{"compound": "CoSbO4", "space_group": "C2/c", "method": "PBEsol+DMFT", "maximum dynamically screened moment of a d shell in the paramagnetic state [μB]": 2.090, "max. instantaneous d moment [μB]": 2.248}
{"compound": "L21 AlCo2Zr", "system": "Pb dopant on an Al site (Pb_Al), 1 of 8 replaced", "method": "PBEsol+DMFT", "maximum dynamically screened moment of a d shell in the paramagnetic state [μB]": 0.485, "max. instantaneous d moment [μB]": 1.450}
{"compound": "HfTiNiSi3", "space_group": "Pm", "method": "PBEsol+DMFT", "maximum dynamically screened moment of a d shell in the paramagnetic state [μB]": 0.172, "max. instantaneous d moment [μB]": 1.638, "mass enhancement m*/m": 1.199}
{"compound": "Fe9Zr2Hf", "space_group": "R-3m", "method": "PBEsol+DMFT", "maximum dynamically screened moment of a d shell in the paramagnetic state [μB]": 1.314, "max. instantaneous d moment [μB]": 2.150, "mass enhancement m*/m": 2.598}
{"compound": "CaCoPdGe2", "space_group": "I-4m2", "method": "PBEsol+DMFT", "maximum dynamically screened moment of a d shell in the paramagnetic state [μB]": 0.474, "max. instantaneous d moment [μB]": 1.473}
{"compound": "MnGeCl4", "space_group": "C2/m", "system": "sheet, 1 layer", "method": "PBEsol+DMFT", "maximum dynamically screened moment of a d shell in the paramagnetic state [μB]": 4.871, "max. instantaneous d moment [μB]": 4.884}
{"compound": "Fe4LaSr3O12", "space_group": "Im-3m", "method": "PBEsol+DMFT", "maximum dynamically screened moment of a d shell in the paramagnetic state [μB]": 3.901, "max. instantaneous d moment [μB]": 4.040}
{"compound": "HfTaSi", "system": "(001) film, about 7 Å thick (on the ordered crystal's own axes), with Nb for the outermost Hf", "method": "PBEsol+DMFT", "maximum dynamically screened moment of a d shell in the paramagnetic state [μB]": 0.151, "max. instantaneous d moment [μB]": 1.763, "mass enhancement m*/m": 1.113}